First-principles data

When a sheet of CoCl2 [P-3m1] (1 layer) is calculated with HSEsol, the ionization potential is 7.97 eV.